DFT results

Formula & Space group & Theory & Remark & Result \\
\hline
Ba2ScOsO6 & Cmcm & r2SCAN & - & largest site-resolved magnetic moment 1.18 μ_B; volume magnetization μ0M 0.00 T \\
La4CuHg3 & P4/mmm & r2SCAN & - & largest site-resolved magnetic moment 0.15 μ_B; volume magnetization μ0M 0.04 T; absolute DOS spin polarization at EF 13 %; energy advantage of parallel spin alignment over the best alternative arrangement 11 meV per magnetic atom \\
MnZn2As2 & P-3m1 & r2SCAN+rVV10 & - & largest site-resolved magnetic moment 4.39 μ_B; volume magnetization μ0M 0.00 T; energy advantage of parallel spin alignment over the best alternative arrangement -33 meV per magnetic atom \\
TiMn6Ga2Ge4 & P6/mmm & r2SCAN & - & largest site-resolved magnetic moment 2.50 μ_B; volume magnetization μ0M 0.80 T; absolute DOS spin polarization at EF 20 % \\
Na2CuCoF6 & P-1 & r2SCAN & - & largest site-resolved magnetic moment 2.53 μ_B; volume magnetization μ0M 0.00 T; energy advantage of parallel spin alignment over the best alternative arrangement -36 meV per magnetic atom \\
K2CrCl4 & P21/c & r2SCAN+rVV10 & the magnetic order is undecided & largest site-resolved magnetic moment 3.44 μ_B; volume magnetization μ0M 0.25 T; energy advantage of parallel spin alignment over the best alternative arrangement 0.0 meV per magnetic atom \\
Sr2CuF6 & Cmce & PBEsol & the magnetic order is undecided & largest site-resolved magnetic moment 0.70 μ_B; volume magnetization μ0M 0.09 T; energy advantage of parallel spin alignment over the best alternative arrangement 0.0 meV per magnetic atom \\
Ti2FeCu3Al2 & Pn-3m & r2SCAN & - & largest site-resolved magnetic moment 1.91 μ_B; volume magnetization μ0M 0.00 T; absolute DOS spin polarization at EF 0.0 %; energy advantage of parallel spin alignment over the best alternative arrangement -48 meV per magnetic atom \\
Mn2SeS & Cmc21 & r2SCAN+rVV10 & - & largest site-resolved magnetic moment 4.11 μ_B; volume magnetization μ0M 0.00 T; energy advantage of parallel spin alignment over the best alternative arrangement -235 meV per magnetic atom \\
RbMnFeS3 & C2221 & r2SCAN & - & largest site-resolved magnetic moment 3.57 μ_B; volume magnetization μ0M 0.00 T; energy advantage of parallel spin alignment over the best alternative arrangement -571 meV per magnetic atom \\
YbNiAl2 & Cmcm & r2SCAN & the magnetic order is undecided & largest site-resolved magnetic moment 0.31 μ_B; volume magnetization μ0M 0.05 T; absolute DOS spin polarization at EF 61 % \\
TiVO2 & R-3m & PBE & - & largest site-resolved magnetic moment 1.63 μ_B; volume magnetization μ0M 0.34 T; absolute DOS spin polarization at EF 59 % \\
Cr5ReB3 & Ima2 & r2SCAN & - & largest site-resolved magnetic moment 1.00 μ_B; absolute DOS spin polarization at EF 1 %; energy advantage of parallel spin alignment over the best alternative arrangement -1.5 meV per magnetic atom \\
Sc4NiPt & I422 & r2SCAN & - & largest site-resolved magnetic moment 0.25 μ_B; volume magnetization μ0M 0.18 T; absolute DOS spin polarization at EF 34 %; energy advantage of parallel spin alignment over the best alternative arrangement 13 meV per magnetic atom \\
Gd2OSe2 & Pnma & r2SCAN+rVV10 & - & largest site-resolved magnetic moment 6.87 μ_B; volume magnetization μ0M 0.00 T; energy advantage of parallel spin alignment over the best alternative arrangement -5 meV per magnetic atom \\
NaCrO2(SO4) & P2_1/m & r2SCAN+U & - & largest site-resolved magnetic moment 0.71 μ_B; volume magnetization μ0M 0.00 T; energy advantage of parallel spin alignment over the best alternative arrangement -111.2 meV per magnetic atom \\